Computed values

[HSEsol] Mg3Ir2CuIn3(10-10) (P-62m, no. 189), thickness t = 19.8 Å: calculated band-gap energy = 0.00 eV
[HSE12] La2Au6Al (P-3m1, no. 164): calculated band-gap energy = 0.00 eV